Computed values

[r2SCAN+rVV10] bare Ru(0001), reaction Hf(NMe2)4 → C8H23HfN4* + H* (by C-H scission; Hf(NMe2)4 = tetrakis(dimethylamido)hafnium) at a full inhibitor layer of CF3COOH (bound by CF3COOH → C2O2F3* + ½ H2; 6.3 per nm²), 1.57 nm² cell (remark: other bonds change too; the inhibitors move aside, over an unknown barrier): Bader net atomic charge of the reacting Ru at the saddle point = 0.09 e, Bader net atomic charge of the reacting C at the saddle point = 0.50 e, Bader net atomic charge of the reacting H at the saddle point = -0.15 e